Zr4NbZn3 (space group P4/mmm) was studied in DFT-r2SCAN, where its field gradient Vzz (Nb) equals 6.55 ×10²¹ V/m², its field gradient's asymmetry (Nb) equals 0.00, its quadrupole coupling size (Nb) equals 50.7 MHz and its highest NQR line (Nb) equals 8.45 MHz. Sc3Au2Zn2 (space group Cmmm) was studied in DFT-r2SCAN, where its field gradient Vzz (Zn) equals 6.36 ×10²¹ V/m², its field gradient's asymmetry (Zn) equals 0.48, its quadrupole coupling size (Zn) equals 18.8 MHz and its highest NQR line (Zn) equals 5.40 MHz. Within DFT-r2SCAN, ZnF2 (space group Pbcn) is found to have a field gradient Vzz (Zn) of -0.93 ×10²¹ V/m², a field gradient's asymmetry (Zn) of 0.32, a quadrupole coupling size (Zn) of 2.73 MHz, a highest NQR line (Zn) of 0.804 MHz, a field gradient Vzz (F) of -8.19 ×10²¹ V/m² and a field gradient's asymmetry (F) of 0.60. Within DFT-r2SCAN, MnFe5 (space group Amm2) is found to have a field gradient Vzz (Mn) of 3.15 ×10²¹ V/m², a field gradient's asymmetry (Mn) of 0.57, a quadrupole coupling size (Mn) of 25.2 MHz and a highest NQR line (Mn) of 7.15 MHz.